Simulation summary

Calculations on a C atom (bonded to H and 2 C; one of 5 alike) of intact adsorbed PhSH on surface of dried amorphous SiO2, with exposed Si atoms under strain and 1.4 free OH per square nanometre (at a coverage of 0.69/nm²) with HSE06 ΔSCF on r2SCAN+rVV10 geometries (remark: not checked against measurements; one small patch, and a learned potential made the glass; the surface is metastable, as it has a lower form) yield a core-level C 1s binding-energy shift (relative to C bonded to H and 2 C in gaseous PhSH, a mean over 5 such atoms) of 0.50 eV.
Calculations on the Al–Bi complex (AlGe–BiGe) in diamond-cubic Ge (at the measured lattice, charge 0, C3v symmetry, local vibrational mode: the highest of 2, 2-fold degenerate) with PBEsol yield a harmonic vibrational frequency (64-site supercell, single k-point) of 394 cm⁻¹.
With HISS, we obtain for the Zr–vacancy complex (ZrGa–VGa) in monoclinic Ga2O3 (Ga sites: CN = 4 to O, d_avg = 1.84 Å, and CN = 4 to O, d_avg = 1.84 Å, M = 1 μB (q = -1), 0 μB (q = -2), metastable at q = -1) (remark: it has rearranged away from the named sites; one charge is never the lowest (negative U)) a configuration coordinate displacement ΔQ for the -1/-2 transition of 2.75 amu^½ Å and a max. atomic displacement, -1/-2 of 0.15 angstrom.
With harmonic transition-state theory on r2SCAN+rVV10//rev-vdW-DF2, we obtain for the surface reaction SiH3CH3* → SiH2CH3* + H* on CsCl-type RuSi (110), Ru/Si-terminated, carrying 7.2 Cl per nm² beforehand (0.97 nm² surface supercell) (remark: the same calculation in rev-vdW-DF2 missed its lab check on clean surfaces' barriers; the layer rearranges into a higher form than its reference, and a lower one may exist; the surface itself rearranges) a log10 kf(200 °C) in s⁻¹ of 6.6, a log10 kf(300 °C) in s⁻¹ of 7.7 and a log10 kf(400 °C) in s⁻¹ of 8.5.
With HSE06, we obtain for the Ba–F complex (Ba_Hf–F_i) in monoclinic HfO2 (charge 0, spin 1/2, about C1 symmetry, nucleus: O with 2 Hf at 2.08 to 2.23 Å, 1 O at 2.33 Å and 1 Ba at 2.43 Å, with the most spin) (remark: a lower, rearranged state exists) a smallest-magnitude principal value of the ¹⁷O hyperfine tensor of 60.5 MHz, a principal component of A(¹⁷O) with the second-largest magnitude of 60.9 MHz, a principal component of A(¹⁷O) with the largest absolute value of -278 MHz and a core-polarisation term of the isotropic ¹⁷O HFCC of 96.6 MHz.
With RPBE at r2SCAN's lattice, we obtain for Si on Sb's site in zinc-blende GaSb (F-43m) (charge -1, Td symmetry, local vibrational mode: the only one, 3-fold degenerate) a harmonic vibrational frequency (64-site supercell, single k-point) of 360 cm⁻¹.
Calculations on atomic nitrogen on the aluminum/cobalt-terminated CoAl(110) surface precovered with oxygen at 14.3 atoms/nm² (0.91 nm² surface supercell) with rev-vdW-DF2 (remark: the surface itself rearranges; the layer rearranges into a lower form than its reference; an adsorbed state may be short-lived; may include a further rebuilding of the surface; the layer is metastable) yield a net adsorbate charge (Bader partitioning of the electron density) of -1.51 e, a work function shift upon adsorption of -0.01 eV and a largest harmonic frequency of the adsorbed species of 674 cm⁻¹.
Calculations on the B–Li complex (BMg–LiMg) in rock-salt MgO (charge 0, Cs symmetry, local vibrational mode: the 2nd highest of 4) with HSE06 at r2SCAN's lattice (remark: its lab check passed, but had no case like this) yield an ω_harm of 1126 cm⁻¹.
With RPBE//r2SCAN+rVV10, we obtain for the removal of one surface atom as GeF4(g) on F-substituted fluorinated rutile GeO2(110) (0.9 O/nm² replaced, 2 F per O, starting from 5.6 terminal and 5.6 bridge-bonded F/nm²) (surface unit cell of 1.07 nm²) (remark: not checked against measurements; a rebuilt layer, which a real surface needn't reach; an upper bound; sensitive to the slab's thickness) a lowest-energy removal cost among the sites examined, any ligands taken off the surface of 1.17 eV.
With harmonic transition-state theory on rev-vdW-DF2, we obtain for the reaction HCOOH* → CHOH* + O* on Mo(110) precovered with 1.7 (CH3)3CN per nm² (1.75 nm² cell) (remark: this method missed its lab check on clean surfaces' barriers; any barrier to entering the layer is left out) a base-10 logarithm of the reaction probability per incident gas molecule at 300 °C, if not blocked by the layer of 0.0.
With G0W0@ωB97X-D3(BJ)//ωB97X-D3(BJ), we obtain for gaseous Zn(OH)(iPr-amd) (name: (N,N'-diisopropylacetamidinato)(hydroxo)zinc) (remark: not checked against measurements) a binding energy of the occupied level numbered 26 from the HOMO, degenerate sets counted once of 22.4 eV, a binding energy of the occupied level numbered 27 from the HOMO, degenerate sets counted once of 23.6 eV, a binding energy of the occupied level numbered 28 from the HOMO, degenerate sets counted once of 25.1 eV, a binding energy of the occupied level numbered 29 from the HOMO, degenerate sets counted once of 26.9 eV, a binding energy of the occupied level numbered 30 from the HOMO, degenerate sets counted once of 28.8 eV and a binding energy of the occupied level numbered 31 from the HOMO, degenerate sets counted once of 29.1 eV.
Calculations on a surface Ti atom (bonded to 9 Ti, and to S of the adsorbate; 0.1 Å below the adsorbate-free surface's top heavy atom) beside reacted EtSH (split into C2H5S (on Ti) and H (on Ti)) on bare Ti(0001) (coverage 0.84 per nm²) with RPBE ΔSCF on r2SCAN+rVV10 geometries (remark: its lab check passed, but had no case like this; other products may be lower) yield a Ti 2p3/2 BE (vs. EF, one-point calibration to experiment) of 453.53 eV and a Ti 2p3/2 binding energy shift relative to the substrate peak of -0.21 eV.
Calculations on a Ga atom (neighbours O at 1.87, 1.89, 1.90 and 1.93 Å; H at 1.86 Å; nearest metal In at 3.12 Å; 1.86 Å from the defect) at an O vacancy holding one H (charge -1; as H on metal; the missing O was bonded to 2 In and 1 Ga; nearest metals Ga at 1.9 Å, In at 2.1 Å, In at 2.3 Å, In at 3.2 Å and Ga at 3.3 Å) in In-Ga-O in the amorphous phase (In:Ga at. ratio 2:1) with r²SCAN (remark: such values missed their lab check; a learned potential made the glass; metals trap two of the electrons, and in HSE06 such forms are almost never as stable as charge +1; the sign means little, as η is near 1) yield a NQCC C_Q for Ga-71 of 9.6 MHz and an electric field gradient asymmetry parameter of 0.97.
With r²SCAN, we obtain for a free-standing 0.78 nm diameter [110] nanowire of W2N (I41/amd) (24 atoms per repeat, as W16N8) (remark: not checked against measurements; partly reconstructed from the ideal cut; magnetic here, unlike the bulk, perhaps spuriously) an excess energy with respect to bulk at 0 K of 1.046 eV atom⁻¹ and an effective surface energy γ_eff at 0 K (excess energy per nominal area) of 2.70 J m-2.
With DD-PBE0 on HSE06 geometries, we obtain for the Li–Sn complex (LiZn–SnGa) in GaInO4Zn (No. 10) (Ga and Zn ordered in rows, charge +1, spin 1/2, about C1 symmetry, nucleus: Sn with 5 O at 1.96 to 2.08 Å, part of the defect, 4.14 Å from the atom with the most spin) a net spin within the atom's Voronoi cell of 0.000 electrons.
Calculations on F on O's site next to F on O's site in theta-Al2O3 (C2/m) (in its lowest form at each charge) with HSE06 (remark: the pair may not be bound; not checked against measurements) yield a CTL (+2/0) referenced to the valence band edge, cell volume changed hydrostatically by -1.5% of 5.338 eV, a CTL (+2/0) referenced to the valence band edge, cell volume changed hydrostatically by +1.5% of 5.297 eV, a thermodynamic transition level ε(+2/0) relative to the valence band maximum under -2% biaxial strain in the (001) plane of 5.360 eV, a thermodynamic transition level ε(+2/0) relative to the valence band maximum under +2% biaxial strain in the (001) plane of 5.272 eV, an ε(+2/0) − E_VBM under [100] uniaxial stress at -1% strain of 5.338 eV and an ε(+2/0) − E_VBM under [100] uniaxial stress at +1% strain of 5.301 eV.
Calculations on the surface reaction between RhCl(PF3)2* and Al(CH3)2* giving Al(CH3)2Cl* and Rh(PF3)2* on rhodium (100) with harmonic transition-state theory on RPBE//rev-vdW-DF2 (remark: a bond is so stretched that an adsorbate may be little more than its pieces) yield a log₁₀(k1/s⁻¹), forward step, per site with θ = 1 for each adsorbed reactant, T = 200 °C of 10.4, a log₁₀(k1/s⁻¹), forward step, per site with θ = 1 for each adsorbed reactant, T = 300 °C of 10.7 and a log₁₀(k1/s⁻¹), forward step, per site with θ = 1 for each adsorbed reactant, T = 400 °C of 10.9.
Calculations on an adsorbed 1,5-COD layer on Ir(100) (1.86 nm² cell, cod: 1,5-cyclooctadiene) with r2SCAN+rVV10//rev-vdW-DF2 (remark: not checked against measurements; at best metastable in rev-vdW-DF2; may be too high, as it was run without spin) yield an average adsorption energy per adsorbate at a coverage of 2.1 nm⁻² (negative if bound) of -2.87 eV.
With TASK on r2SCAN+rVV10 geometries, we obtain for a short-circuited TiN(111)/ZrO2(001)/TiN(111) capacitor with a polar Pca2_1 film and Ti-terminated electrodes (8 cation planes thick, rock-salt TiN strained to fit the film, abrupt single-domain model, polarization counted from cubic fluorite, with 1/2 O removed and 1/2 N added for each outermost cation at its top interface, polarized toward the top interface) (remark: not checked against measurements; a band edge is near the Fermi level in r2SCAN+rVV10, so carriers may spill into the film) an E⊥ in the film (normal to the film plane, negative if opposing P) of -5.3 MV/cm.
With ωB97M-V//ωB97X-D3(BJ), we obtain for gaseous Ti(C5Me5)H3 (name: trihydrido(pentamethylcyclopentadienyl)titanium) (remark: not checked against measurements) a VIE of 8.44 eV, an adiabatic ionisation energy to the rearranged cation of 7.07 eV, a vertical electron affinity EA_v of 0.61 eV, an EA_ad of 1.09 eV and a VDE (anion) of 1.33 eV.
Calculations on a bilayer of GaSe-type GaInSe2 (Se-Ga-In-Se from the bottom) on ZrSe2 in AbC AccA stacking (stacking written from the bottom layer up, anion sites capitalized, lattice mismatch fully accommodated by strain) with LDA (remark: not checked against measurements) yield a perpendicular distance between facing atomic planes of neighbouring layers of 2.945 angstrom, an electrostatic potential jump from the vacuum below to the vacuum above of -191.2 mV, an interlayer shear frequency ωS in the rigid-layer model of 15.6 cm⁻¹ and a LB mode frequency (rigid-layer approximation) of 31.3 cm⁻¹.
With binary-encounter-Bethe (BEB) theory on G0W0 levels//ωB97X-D3(BJ), we obtain for gaseous WCl5(OH) (name: pentachloro(hydroxo)tungsten) (remark: not checked against measurements) a maximum of the total ionization cross section σ_ion(E) for electron collisions of 23.9 Å² and an electron energy at the ionization cross section maximum of 71 eV.
With rev-vdW-DF2, we obtain for adsorbed Pd cluster of size n = 2 on an isolated MoS2 monolayer with a 1/16 fraction of S vacancies in its top S plane (lowest-energy structure found, unreacted with the surface) (remark: the same calculation in r2SCAN+rVV10 missed its lab check; the flat form isn't level) a formation energy per atom with respect to bulk metal of 0.72 eV and an average energy per atom needed to remove all atoms of the cluster from the surface to vacuum as free atoms of 3.31 eV.
Calculations on a Ge dopant on a Zr site (GeZr) in monoclinic O2Zr (No. 14) (neutral defects, 1 × 10²⁰ cm⁻³, directionally averaged) with HSE06 (partly with r2SCAN force constants) + T-matrix and Boltzmann transport (remark: the same calculation in r2SCAN missed its lab check; the host's anharmonic force constants fit less well than usual) yield a 300 K lattice thermal conductivity with phonon MFPs boundary-limited to 20 nm of 4.63 W m⁻¹ K⁻¹, a 300 K lattice thermal conductivity with phonon MFPs boundary-limited to 100 nm of 6.55 W m⁻¹ K⁻¹ and a 300 K lattice thermal conductivity with phonon MFPs boundary-limited to 1000 nm of 8.48 W m⁻¹ K⁻¹.
Calculations on 4H-SiC(000-1) with one H per top C atom, after an uptake of 2.0 HF nm⁻² (surface unit cell of 0.98 nm²) with HSE06//r2SCAN+rVV10 (remark: a rebuilt layer, which a real surface needn't reach; on the hexagonally stacked one of this polytype's two terraces; r2SCAN+rVV10 missed its lab check on level shifts) yield a change in the vacuum level from the unmodified surface, with potentials aligned deep in the slab of 1.04 eV.
With HSE06+D3(BJ)//r2SCAN+rVV10, we obtain for Mg 2-mer on clean Si(100) reconstructed p(2×2) with buckled dimers (prior to any reaction with the substrate) (remark: the same calculation in r2SCAN+rVV10 missed its lab check) a heaped or upright minus flat-lying energy difference of 1.50 eV.
With RPBE ΔSCF on r2SCAN+rVV10 geometries, we obtain for a surface Ru atom (bonded to 9 Ru, and to N and Zr of the adsorbate; 0.1 Å above the adsorbate-free surface's top heavy atom) beside intact adsorbed ZrCp(NMe2)3 on bare Ru(0001) (coverage 0.99 per nm²) (remark: its lab check passed, but had no case like this; partly dissociated, with a bond stretched by over 18%) a Ru 3d5/2 BE (vs. EF, one-point calibration to experiment) of 279.80 eV and a Ru 3d5/2 binding energy shift relative to the substrate peak of -0.19 eV.
Calculations on an Hf atom dissolved interstitially in amorphous TiN (relaxed from the largest voids, site-averaged) with RPBE on r2SCAN geometries (remark: the same calculation in r2SCAN missed its lab check; a learned potential made the glass; single hops understate the barrier to diffusion) yield an activation energy of the lowest-barrier elementary jump of 1.50 eV.
Calculations on the reaction Cl(g) → Cl(surface) on initially bare CoSi2(111), ending in a Si-Co-Si trilayer, after adsorbing 12.8 Cl per nm² (1.10 nm² cell) with rev-vdW-DF2//r2SCAN+rVV10 (remark: not checked against measurements; a rebuilt layer, which a real surface needn't reach) yield a mean ΔE_rxn from zero up to this coverage of -3.12 eV.
Calculations on the reaction La-O + H2 → La-H + H-O of one molecule with one La-O bond in La2Si2O7 in the amorphous state (lowest identified by screening such bonds) with PBE0-D3(BJ) on r2SCAN+rVV10 geometries (remark: the same calculation in r2SCAN+rVV10 missed its lab check on reaction energies; a learned potential made the glass; the search is unsure in glasses with a metal; the attacked bond doesn't fully break) yield an energy change on reaction, starting from the free gas and the gas-free glass (negative when favoured) of -0.31 eV.
Calculations on P migration by the interstitial mechanism in Ti2AlC (P63/mmc) (in the fastest direction, within the (001) plane, under 1 bar of P2, as if the solution stayed dilute and no compound formed) with r2SCAN+rVV10 + harmonic transition-state theory on rescaled r2SCAN geometries and vibrations (remark: not checked against measurements; beyond the dilute limit, so only a formal value) yield a log₁₀ of the permeability Φ (atoms m⁻¹ s⁻¹) at 100 °C of 33.9, a log₁₀ of the permeability Φ (atoms m⁻¹ s⁻¹) at 400 °C of 26.7 and a log₁₀ of the permeability Φ (atoms m⁻¹ s⁻¹) at 800 °C of 23.5.
Calculations on a Ga atom (bonded to 4 O; 3.17 Å from the defect) at interstitial H (charge -1; as a hydroxyl; nearest metals Zn at 2.4 Å, Ga at 2.4 Å, Zn at 2.4 Å, Zn at 2.6 Å and Ga at 3.2 Å) in Ga-Zn-O in the amorphous phase (Ga:Zn at. ratio 1:1) with r²SCAN (remark: such values missed their lab check; a learned potential made the glass; metals trap two of the electrons; includes a lasting rearrangement of the glass) yield a NQCC C_Q for Ga-71 of 16.2 MHz and an electric field gradient asymmetry parameter of 0.23.